Calculations on an iridium atom occupying a tantalum lattice site (Ir_Ta) in B-tantala (space group C2/c) with DD-RSH-CAM yield an emission width at 300 K (electron capture at charge 0) of 0.74 eV.

With DD-RSH-CAM, we obtain for a platinum atom occupying a silicon lattice site (Pt_Si) in alpha-silicon nitride (on the 6c site with 4 N neighbours at a mean 1.74 Å) an emission width at 300 K (hole capture at charge -2) of 0.65 eV.

Calculations on Nb on Ga's site in ZnInGaO4 (space group R3m) with DD-RSH-CAM yield an emission width at 300 K (hole capture at charge +1) of 0.76 eV.

Calculations on a bromine atom occupying a carbon lattice site (Br_C) in 4H-silicon carbide (space group P6_3mc) (on the 2b site with 4 Si neighbours at a mean 1.88 Å) with DD-RSH-CAM yield an emission width at 300 K (hole capture at charge +2) of 0.43 eV.

With DD-RSH-CAM, we obtain for a ruthenium atom occupying a hafnium lattice site (Ru_Hf) in monoclinic hafnia (space group P2_1/c) an emission width at 300 K (electron capture at charge 0) of 0.67 eV.

Calculations on a carbon atom occupying a nitrogen lattice site (C_N) in ordered Ga0.125Al0.875N (space group Cm) (an ordered alloy, on the 2a site with 3 Al + 1 Ga neighbours at a mean 1.91 Å) with hybrid DFT (HSE06) (remark: not checked against measurements) yield an emission width at 300 K (electron capture at charge 0) of 0.58 eV.

Calculations on a hydrogen atom occupying a sulfur lattice site (H_S) in rhombohedral molybdenum disulphide (on the 3a site with 3 Mo neighbours at a mean 2.40 Å) with DD-RSH-CAM (remark: this method missed its lab check on levels) yield an emission width at 300 K (electron capture at charge 0) of 0.17 eV.

Calculations on an indium atom occupying a germanium lattice site (In_Ge) in rutile germania with DD-RSH-CAM (remark: this method missed its lab check on levels) yield an emission width at 300 K (electron capture at charge 0) of 0.78 eV.

Calculations on Ru on Ti's site in anatase TiO2 (space group I41/amd) with hybrid DFT (HSE06) yield an emission width at 300 K (hole capture at charge 0) of 0.63 eV.

With hybrid DFT (HSE06), we obtain for hydrogen at an interstitial site (H_i) in PZT 50/50 (space group R3m) (remark: a lower state may be missing; a charge may not be stable) an emission width at 300 K (hole capture at charge 0) of 0.64 eV.

Calculations on a manganese atom occupying a zirconium lattice site (Mn_Zr) in m-zirconium dioxide with hybrid DFT (HSE06) (remark: this method missed its lab check on levels) yield an emission width at 300 K (hole capture at charge -2) of 0.75 eV.

Calculations on C on Y's site in YAG (Y3Al5O12) (space group Ia-3d) with hybrid DFT (HSE06) (remark: this method missed its lab check on levels) yield an emission width at 300 K (hole capture at charge 0) of 1.17 eV.

With hybrid DFT (HSE06), we obtain for a molybdenum atom occupying a gallium lattice site (Mo_Ga) in gallium antimonide (remark: an unsure finite-size correction) an emission width at 300 K (electron capture at charge +1) of 0.22 eV.

Calculations on Ni on Y's site in YAl3N4 (space group Cm) (an ordered alloy) with hybrid DFT (HSE06) (remark: this method missed its lab check on levels) yield an emission width at 300 K (electron capture at charge 0) of 0.56 eV.

Calculations on a rhenium atom occupying a gallium lattice site (Re_Ga) in monoclinic gallium(III) oxide (on the 4i site with 6 O neighbours at a mean 2.00 Å) with hybrid DFT (HSE06) yield an emission width at 300 K (electron capture at charge +2) of 0.72 eV.

With hybrid DFT (HSE06), we obtain for Ge on C's site in Si2CN4 (space group Aea2) an emission width at 300 K (electron capture at charge 0) of 0.86 eV.

With hybrid DFT (HSE06), we obtain for an iron atom occupying a strontium lattice site (Fe_Sr) in tausonite (STO) (remark: this method missed its lab check on levels) an emission width at 300 K (hole capture at charge 0) of 0.67 eV.

Calculations on manganese at an interstitial site (Mn_i) in alpha-aluminum oxide (space group R-3c) with hybrid DFT (HSE06) (remark: a lower state may be missing; this method missed its lab check on levels) yield an emission width at 300 K (electron capture at charge +4) of 0.77 eV.

Calculations on an arsenic atom occupying a nitrogen lattice site (As_N) in aluminum nitride with DD-RSH-CAM yield an emission width at 300 K (electron capture at charge +1) of 0.58 eV.

With DD-RSH-CAM, we obtain for a lanthanum atom occupying a zirconium lattice site (La_Zr) in ordered Hf0.5Zr0.5O2 (space group P2_1) (an ordered alloy) (remark: this method missed its lab check on levels) an emission width at 300 K (electron capture at charge 0) of 0.85 eV.

With DD-RSH-CAM, we obtain for aluminum at an interstitial site (Al_i) in magnesia (remark: a lower state may be missing; a charge may not be stable; this method missed its lab check on levels) an emission width at 300 K (hole capture at charge +2) of 1.04 eV.

With hybrid DFT (HSE06), we obtain for a tantalum atom occupying an indium lattice site (Ta_In) in ordered In0.125Al0.875N (space group Cm) (an ordered alloy) an emission width at 300 K (hole capture at charge +1) of 0.62 eV.

With DD-RSH-CAM, we obtain for a scandium atom occupying a silicon lattice site (Sc_Si) in sinoite (disilicon dinitride oxide) (remark: a lower state may be missing; this method missed its lab check on levels) an emission width at 300 K (electron capture at charge 0) of 0.83 eV.

Calculations on a nitrogen atom occupying an oxygen lattice site (N_O) in wurtzite beryllia (space group P6_3mc) with hybrid DFT (HSE06) (remark: not checked against measurements) yield an emission width at 300 K (electron capture at charge 0) of 1.01 eV.

Calculations on Te on C's site in C (space group Fd-3m) with hybrid DFT (HSE06) yield an emission width at 300 K (hole capture at charge +1) of 0.58 eV.

Calculations on a beryllium atom occupying an aluminum lattice site (Be_Al) in ordered Sc0.125Al0.875N (space group Cm) (an ordered alloy, on the 2a site with 4 N neighbours at a mean 1.91 Å) with DD-RSH-CAM (remark: this method missed its lab check on levels) yield an emission width at 300 K (electron capture at charge 0) of 0.63 eV.

With hybrid DFT (HSE06), we obtain for Ga on Si's site in α-quartz SiO2 (space group P3221) (remark: a lower state may be missing; not checked against measurements) an emission width at 300 K (electron capture at charge 0) of 0.88 eV.

Calculations on Ge on P's site in zinc-blende GaP (space group F-43m) with hybrid DFT (HSE06) (remark: not checked against measurements) yield an emission width at 300 K (electron capture at charge 0) of 0.29 eV.

With hybrid DFT (HSE06), we obtain for a molybdenum atom occupying a tantalum lattice site (Mo_Ta) in ferroelectric lithium tantalate (remark: a less sure level) an emission width at 300 K (hole capture at charge 0) of 0.74 eV.

With DD-RSH-CAM, we obtain for O on P's site in zinc-blende BP (space group F-43m) (remark: this method missed its lab check on levels) an emission width at 300 K (electron capture at charge +1) of 0.26 eV.

Calculations on a copper atom occupying a lead lattice site (Cu_Pb) in tetragonal PTO (space group P4mm) with hybrid DFT (HSE06) (remark: this method missed its lab check on levels) yield an emission width at 300 K (hole capture at charge -1) of 0.74 eV.

With DD-RSH-CAM, we obtain for interstitial Cl in rutile SnO2 (space group P42/mnm) (remark: a lower state may be missing; a charge may not be stable; this method missed its lab check on levels) an emission width at 300 K (hole capture at charge -1) of 0.78 eV.